Simulation summary

PtCuAuIn in I4̄m2, No. 119 | r2SCAN | Au-site Vzz 15.4 ×10²¹ V/m² | quadrupole asymmetry parameter for gold 0.00 | magnitude of the Au quadrupole coupling constant 204 MHz | highest nuclear quadrupole resonance frequency of gold 102 MHz
AuNpI₅ in C2/c, No. 15 | r2SCAN+rVV10 | Au-site Vzz 31.0 ×10²¹ V/m² | quadrupole asymmetry parameter for gold 0.55 | magnitude of the Au quadrupole coupling constant 410 MHz | highest nuclear quadrupole resonance frequency of gold 215 MHz
SrAuGa in P6₃/mmc, No. 194 | r2SCAN | Au-site Vzz 32.1 ×10²¹ V/m² | quadrupole asymmetry parameter for gold 0.00
BaCaMg2Pd in P4/mmm | r2SCAN | Ba-site Vzz -2.00 ×10²¹ V/m² | quadrupole asymmetry parameter for barium 0.00 | magnitude of the Ba quadrupole coupling constant 11.4 MHz | highest nuclear quadrupole resonance frequency of barium 5.70 MHz
Ca₂Pt₆AlB in R3̄m, No. 166 | r2SCAN | Pt-site Vzz -25.3 ×10²¹ V/m² | quadrupole asymmetry parameter for platinum 0.10
Y₂PdPt in Pmn2₁, No. 31 | r2SCAN | Pt-site Vzz -16.7 ×10²¹ V/m² | quadrupole asymmetry parameter for platinum 0.84
Pt₂AuTe₃ in P3̄m1, No. 164 | r2SCAN | Au-site Vzz -4.01 ×10²¹ V/m² | quadrupole asymmetry parameter for gold 0.00 | magnitude of the Au quadrupole coupling constant 53.0 MHz | highest nuclear quadrupole resonance frequency of gold 26.5 MHz
TaRhPt₂ in I4/mmm, No. 139 | r2SCAN | Pt-site Vzz -1.56 ×10²¹ V/m² | quadrupole asymmetry parameter for platinum 0.00